transition-state theory on rev-vdW-DF2//r2SCAN+rVV10 gives H2O adsorbed on a full inhibitor layer of HCOOH (bound by HCOOH + OH* → CHO2* + H2O; 6.7 per nm²) on a-HfO₂ with a surface OH coverage of 6.7 per nm² (1.19 nm² supercell) (remark: r2SCAN+rVV10 missed its lab check on layers' densities and losses; one patch of a glass that a learned potential made) an E_a(molecular desorption, 250 °C) in the Arrhenius rate law of 0.50 eV, a log10 of the rate constant for non-dissociative desorption in s⁻¹ at 150 °C of 10.6, a log10 of the rate constant for non-dissociative desorption in s⁻¹ at 250 °C of 11.7, a log10 of the rate constant for non-dissociative desorption in s⁻¹ at 350 °C of 12.5 and a log10 of the rate constant for non-dissociative desorption in s⁻¹ at 450 °C of 13.0.
r2SCAN+rVV10 predicts that the reaction C11H26NSi* → C8H17* + C3H9NSi* at a full inhibitor layer of (dimethylamino)dimethyl(octyl)silane (bound by SiMe2(nOct)(NMe2) → SiC11H26N* + CH3*; 1.3 per nm²) on bare tungsten(110) (1.48 nm² supercell) (remark: this method missed its lab check on layers' densities and losses; an unconfirmed saddle; the saddle may be that of another motion) has an E_a of 0.61 eV.
rev-vdW-DF2//r2SCAN+rVV10 gives the reaction 2 CH3SO3* → C2H6SO3* + SO3* at a full inhibitor layer of methanesulfonic acid (bound by MeSO3H → CH3SO3* + ½ H2; 5.6 per nm²) on clean TiN(100) (1.78 nm² supercell) (remark: r2SCAN+rVV10 missed its lab check on layers' densities and losses) an E_a of 2.67 eV.
transition-state theory on optB88-vdW//r2SCAN+rVV10 predicts that the reaction MoCl5 → MoCl4* + Cl* at a full inhibitor layer of (dimethylamino)trimethylsilane (bound by SiMe3(NMe2) → SiC3H9* + C2H6N*; 1.1 per nm²) on Ru(0001), with a quarter layer of O in hcp hollows (2×2) (1.76 nm² cell, gas at 10 Pa) (remark: not checked against measurements; the inhibitors move aside, over an unknown barrier; with estimated vibrations) has an Arrhenius activation energy E_a with the adsorbed state as initial state, T = 400 °C of 0.46 eV, a log10 k_fwd (k_fwd in s⁻¹, adsorbed reactant) at 400 °C of 9.7, a log10 k_r (reverse reaction, k_r in s⁻¹) at 400 °C of 6.9 and a log10 of the site-normalised forward rate (s⁻¹) at 400 °C, reverse step neglected of 4.1.
rev-vdW-DF2//r2SCAN+rVV10 predicts that the reaction [C6H6N]* + Hf(MeCp)2Me2 → Me* + [C6H6N]Hf(MeCp)2Me (Hf(MeCp)2Me2 = dimethylbis(methylcyclopentadienyl)hafnium) at a full inhibitor layer of aniline (bound by aniline → C6H6N* + ½ H2; 5.4 per nm²), less one molecule per cell, on bare Cu(111) (1.48 nm² cell) (remark: not checked against measurements; a surface atom is drawn up, over an unknown barrier) has a reaction energy from the separated reactants to the adsorbed products of 0.89 eV and an E(separated products) − E(separated reactants) of 1.88 eV.
HSE06-D3(BJ)//r2SCAN+rVV10 predicts that the reaction Ru(dmpd)* + H2 → RuH* + Hdmpd on methylated amorphous SiO2 (a model of SiOCH), with 2.8 Si-CH3 and 1.4 OH per nm², carrying the product of O-H* + Ru(dmpd)2 → O-Ru(dmpd)* + Hdmpd (1.45 nm² supercell) (remark: not checked against measurements; a spin crossing wasn't calculated; one patch of a glass that a learned potential made; the precursor's own reaction is doubtful; the slab may have a lower form) has a reaction barrier from the adsorbed state of 0.35 eV and an E_TS relative to the separated reactants of -0.19 eV.
r2SCAN+rVV10 gives the reaction Mo(cht)(CO)3 → MoC10H8O3* (in which its C bonds to the surface's N; Mo(cht)(CO)3 = tricarbonyl(cycloheptatriene)molybdenum) on bare cubic TaN(100), distorted (1.54 nm² cell) (remark: this method missed its lab check on barriers; a structure isn't fully relaxed; the ideal slab's distortion is peculiar to this cell) an E_TS relative to the separated reactants of -2.14 eV.
transition-state theory on r2SCAN+rVV10 gives the reaction O-H* + HfCl4 → O-HfCl3* + HCl at a full inhibitor layer of 3-hexyne (bound by hexyne + H* → C6H11*; 2.8 per nm²) on wurtzite CoO(0001) with 5.7 bridging OH per nm² (a model of cobalt's native oxide) (1.40 nm² cell, gas at 10 Pa) (remark: not checked against measurements; from a constrained structure, not a true saddle; the true top may be higher; with estimated vibrations) an Arrhenius activation energy E_a with the adsorbed state as initial state, T = 250 °C of 0.63 eV, a log10(A / s⁻¹) for the reaction from the adsorbed state at 250 °C of 11.7, a log10 k_fwd (k_fwd in s⁻¹, adsorbed reactant) at 250 °C of 5.6 and a log10 of the reactive sticking coefficient at 250 °C of -8.5.
transition-state theory on optB88-vdW//r2SCAN+rVV10 predicts that the reaction [C5H7O2]* + Ru(cymene)(chd) → [C5H7O2]Ru(cymene)* + chd (Ru(cymene)(chd) = (1,3-cyclohexadiene)(p-cymene)ruthenium) at a full inhibitor layer of acetylacetone (enol) (bound by Hacac + NH2* → C5H7O2* + NH3; 3.4 per nm²), less one molecule per cell, on amorphous Si₃N₄ surface with 4.3 NH₂ nm⁻² and 4.3 NH nm⁻² (1.16 nm² supercell, gas pressure 10 Pa) (remark: not checked against measurements; a spectator ligand has slipped on or left its metal; crowded by its periodic images; from a constrained structure, not a true saddle; its edge-sharing tetrahedra may be unusually reactive; one patch of a glass that a learned potential made; the products lie above the transition state; the slab has a lower form; with estimated vibrations) has a log10 of the site-normalised net rate (s⁻¹) at 150 °C, parallel reactions not considered of -18.0, a log10 of the site-normalised net rate (s⁻¹) at 250 °C, parallel reactions not considered of -14.6 and a log10 of the site-normalised net rate (s⁻¹) at 350 °C, parallel reactions not considered of -12.3.
rev-vdW-DF2//r2SCAN+rVV10 gives dicarbonyl(methylcyclopentadienyl)(nitrosyl)molybdenum adsorbed on a full inhibitor layer of aniline (bound by aniline → C6H6N* + ½ H2; 2.6 per nm²) on bare molybdenum(110) (1.54 nm² supercell) (remark: not checked against measurements) a molecular adsorption energy, E(surface + molecule) − E(surface) − E(molecule) of -0.62 eV.
transition-state theory on rev-vdW-DF2//r2SCAN+rVV10 predicts that the reaction O-H* + Ru(EtCp)2 → O-Ru(EtCp)* + EtCpH (Ru(EtCp)2 = bis(ethylcyclopentadienyl)ruthenium) at a full inhibitor layer of 3-hexyne (bound by hexyne + H* → C6H11*; 2.7 per nm²), less one molecule per cell, on a-WO₃ with 4.1 OH/nm² (W native oxide model) (1.46 nm² supercell, gas pressure 10 Pa) (remark: not checked against measurements; from a constrained structure, not a true saddle; one patch of a glass that a learned potential made; with estimated vibrations) has an Arrhenius activation energy E_a with the adsorbed state as initial state, T = 250 °C of 2.08 eV, a log10 k_fwd (k_fwd in s⁻¹, adsorbed reactant) at 250 °C of -6.9 and a log10 of the reactive sticking coefficient at 250 °C of -18.5.
transition-state theory on optB88-vdW//r2SCAN+rVV10 predicts that the reaction Mo(PhEt)2 → Mo(PhEt)* + PhEt (Mo(PhEt)2 = bis(ethylbenzene)molybdenum) on amorphous Al₂O₃ with no terminating surface groups (1.11 nm² supercell, gas pressure 10 Pa) (remark: r2SCAN+rVV10 missed its lab check on sticking probabilities; a lower path may exist; from a constrained structure, not a true saddle; one patch of a glass that a learned potential made; with estimated vibrations) has a log10 of the reactive sticking coefficient at 250 °C of -2.8.
HSE06-D3(BJ)//r2SCAN+rVV10 predicts that the reaction MoO2Br* + H2 → MoHO2* + HBr on m-ZrO₂(1̄11), hydroxylated with 4.5 μ2-OH per nm², bearing the product of O-H* + MoO₂Br₂ → O-MoO₂Br* + HBr (1.33 nm² supercell) (remark: not checked against measurements; the reference surface relaxed to a lower form) has an E_TS relative to the separated reactants of 1.42 eV, a reaction energy from the separated reactants to the adsorbed products of 1.28 eV, an E(separated products) − E(separated reactants) of 1.61 eV and an E_des of the gaseous product of 0.34 eV.
transition-state theory on rev-vdW-DF2//r2SCAN+rVV10 predicts that MoCl5 adsorbed on hydroxylated rutile SnO₂(110) surface, terminal OH density 4.7 nm⁻² and bridging OH density 4.7 nm⁻² (1.29 nm² supercell) (remark: not checked against measurements; includes a surface proton's move; sensitive to the slab's thickness) has an E_a(molecular desorption, 250 °C) in the Arrhenius rate law of 1.60 eV, a log10 of the rate constant for non-dissociative desorption in s⁻¹ at 150 °C of -1.1, a log10 of the rate constant for non-dissociative desorption in s⁻¹ at 250 °C of 2.5, a log10 of the rate constant for non-dissociative desorption in s⁻¹ at 350 °C of 5.0 and a log10 of the rate constant for non-dissociative desorption in s⁻¹ at 450 °C of 6.8.
rev-vdW-DF2//r2SCAN+rVV10 gives the reaction C4H10O3P* → C4H10O2P* + O* at a full inhibitor layer of butylphosphonic acid (bound by BuPO3H2 → PC4H10O3* + ½ H2; 5.4 per nm²) on bare cobalt(0001) (1.47 nm² supercell) (remark: r2SCAN+rVV10 missed its lab check on layers' densities and losses) an E_a of 1.45 eV.
transition-state theory on rev-vdW-DF2//r2SCAN+rVV10 gives H2 adsorbed on Si(100)-(2×1), with one H on each dimer atom, carrying the product of Si-H* + Ru(EtCp)(dmpd) → Si-Ru(EtCp)* + Hdmpd (1.18 nm² supercell) (remark: not checked against measurements; the reference surface relaxed to a lower form) an E_a(molecular desorption, 250 °C) in the Arrhenius rate law of 0.18 eV, a log10 of the rate constant for non-dissociative desorption in s⁻¹ at 150 °C of 9.7, a log10 of the rate constant for non-dissociative desorption in s⁻¹ at 250 °C of 10.1, a log10 of the rate constant for non-dissociative desorption in s⁻¹ at 350 °C of 10.3 and a log10 of the rate constant for non-dissociative desorption in s⁻¹ at 450 °C of 10.5.
rev-vdW-DF2//r2SCAN+rVV10 predicts that the reaction O-H* + Ru(tmm)(CO)3 → O-Ru(CO)3(tmm·H)* (Ru(tmm)(CO)3 = tricarbonyl(trimethylenemethane)ruthenium) at a full inhibitor layer of pyridine (bound by pyridine → C5H4N* + H*; 2.0 per nm²) on amorphous MoO₃ surface bearing 4.1 OH groups per square nanometer, a model of the native oxide on Mo metal (1.46 nm² supercell) (remark: not checked against measurements; a structure isn't fully relaxed; its electronic state is in doubt; one patch of a glass that a learned potential made) has a reaction energy from the separated reactants to the adsorbed products of -0.73 eV.
transition-state theory on rev-vdW-DF2//r2SCAN+rVV10 (no better than guessing on published processes) predicts that the initial uptake of dimethylbis(methylcyclopentadienyl)hafnium with no inhibitor on bare Cu(111) vs. methylated amorphous SiO₂ standing in for SiOCH, σ(Si-CH₃) = 2.8 nm⁻², σ(OH) = 1.4 nm⁻² (precursor partial pressure 10 Pa) (remark: this method missed its lab check on sticking probabilities; first steps on ideal surfaces, not a film's selectivity; one patch of a glass that a learned potential made; the limits are for a further step that takes 1 s or no time; the slab may have a lower form; this approach missed its lab check on selectivity; uptake on Cu(111) may be too high) has a lower limit of the common logarithm of the Cu(111)-to-SiOCH uptake-rate ratio at 150 °C of -6.1, a lower limit of the common logarithm of the Cu(111)-to-SiOCH uptake-rate ratio at 250 °C of -4.5, a lower limit of the common logarithm of the Cu(111)-to-SiOCH uptake-rate ratio at 350 °C of -3.4, an upper limit of log10 of the uptake rate on Cu(111) over that on SiOCH at 150 °C of -3.0, an upper limit of log10 of the uptake rate on Cu(111) over that on SiOCH at 250 °C of -2.3 and an upper limit of log10 of the uptake rate on Cu(111) over that on SiOCH at 350 °C of -1.9.